r²SCAN+rVV10 predicts that BaS4SrZr in I4mm has a mean atomic volume of 26.9 A^3/atom.
r2SCAN gives Ba6RhPt2 in Pnnm a nearest-neighbour Ba–Rh distance of 3.01 angstrom and a nearest-neighbour Ba–Pt distance of 3.15 angstrom.
r2SCAN predicts that La3Ga in P63/mmc has a second-order elastic constant C11 of 55.9 GPa, a second-order elastic constant C12 of 30.5 GPa, a second-order elastic constant C13 of 27.9 GPa, a second-order elastic constant C33 of 76.1 GPa and a second-order elastic constant C44 of 23.2 GPa.
r²SCAN+U+rVV10 predicts that NiO8S2 in C2/m has an average Bader volume per Ni atom of 7.4 Å^3, an average Bader volume per S atom of 3.6 Å^3 and an average Bader volume per O atom of 14.8 Å^3.